DFT results

DFT (r2SCAN) run on Cu2In in I4/mmm (remark: doubtful) finished: total-energy difference E − E_Fd3̄m = 61.99 meV atom⁻¹